- HPbOI (C2/m), neutral H vacancy, 32-atom cell, from the pure elements: DFT-HSE06 (remark: doubtful: it includes the strain energy of another functional's geometry) formation energy 2.85 eV
- CdZn$_{5}$S$_{2}$Se$_{4}$ (P3m1), Cl atom occupying a Se lattice site (site 1 of 4), 1 in 12: DFT-r2SCAN substitution energy 1.47 eV
- B5As3Sb2 (C2), (100) surface, 7.8 Å film: DFT-r2SCAN surface energy 1.62 J/m²
- Rh6Mg4InGa (I4/mmm): HSEsol calculated band gap 0.00 eV
- Y$_{3}$Sb$_{2}$S(10$\bar{1}$0) surface (P$\bar{3}$m1), 14.4 Å film: optB88-vdW work function 3.16 eV
- PdSeI$_{2}$ (P$\bar{1}$): DFT-PBEsol lattice constant a 4.074 Å, lattice constant b 6.854 Å, lattice constant c 8.849 Å, density 6.471 g/cm³, mean distance to the nearest neighbour 2.552 Å, shortest distance between two atoms 2.439 Å
- ordered YIn$_{0.2}$Al$_{0.8}$ (P4/mmm), neutral missing Al atom (site 1 of 2), 40-atom cell, from the pure elements: DFT-r2SCAN formation energy 1.03 eV
- MnAu$_{5}$Zn$_{2}$ (Pbam), neutral missing Mn atom, 32-atom cell: HSE03 density of states within about 0.4 eV of the Fermi level 0.264 states/eV per atom, spin polarisation near the Fermi level -4.87 %, net spin moment of the cell 13.64 μB, largest spin moment on one atom 4.457 μB
- MnAl (Pm-3m), Be substituting for Mn, 6.25% Be: DFT-HSE06 density of states within about 0.4 eV of the Fermi level 0.309 states/eV per atom, spin polarisation near the Fermi level -51.59 %, net spin moment of the cell 54.53 μB, largest spin moment on one atom 3.970 μB
- WSnF$_{5}$ (C2/c): DFT-r2SCAN (remark: doubtful: the cells may differ in a second way, such as a distortion that only some of them made, so their differences needn't come from the stated change) shortest distance between two atoms 1.948 Å
- V2FePt3 (Cmmm), (010) surface, 11.3 Å film: PET-OMat-S (machine-learned potential) (remark: not the ground state) surface energy 2.37 J/m²
- V$_{5}$Mo$_{7}$(100) surface (C2/m), 19.4 Å film: DFT-PBEsol surface energy 3.11 J/m²